Si(111):H (1 H per top Si) after H → Cl exchange at 2.6 sites/nm², recoil ejection of SiCl from the surface, single trajectory, recoil energy 9.603 eV, whole SiCl group kicked along the outward surface normal, 3 Si–Si bonds to the surface, group's Si atom 2.08 Å below the topmost atom, 1.15 nm² cell, 0 K by r2SCAN molecular dynamics → maximum pull-back force F_max(SiCl) 4.88 eV/Å, increase in SiCl height at maximum force F_max 1.18 Å, SiCl exit angle relative to the normal as it clears the surface 1 deg, lateral kinetic energy of SiCl as it clears the surface 0.00 eV, rovibrational kinetic energy of SiCl as it clears the surface 0.24 eV, kinetic energy of the substrate when the SiCl group clears the surface 1.32 eV